Calculated properties

PET-OMat-S (machine-learned potential) predicts that the (11-20) CuPt-ordered InGaSb2 surface (space group R3m) (t_film = 6.7 Å) has a surface energy of 0.38 J/m².